DFT-r2SCAN predicts that the basal 90° Shockley partial in SiC (P63mc) (4H polytype, Burgers vector 1/3⟨1-100⟩, line along ⟨11-20⟩, glide plane (0001), core structure: glide set, with the single-period reconstruction, dipole array with cores 19 Å apart) (remark: not checked against measurements) has a smallest Si-C bond distance at the C core of the dislocation of 1.82 Å, a d_max(Si–C) at the C core of 1.99 Å and a C-C bond length at the C core of 1.72 Å.